Calculated properties

[PBEsol] AuAgY2Sr2Se2Te4 in Amm2: mean atomic volume = 27.5 Å³ per atom
[HSE06] RhMoZrHf in P4mm: mean atomic volume = 17.7 Å³ per atom
[PBEsol] GaIn2Sc6S3 in C2/m: mean atomic volume = 19.7 Å³ per atom
[PET-MAD-S 1.6 (machine-learned potential)] BiBaK in F-43m: mean atomic volume = 48.8 Å³ per atom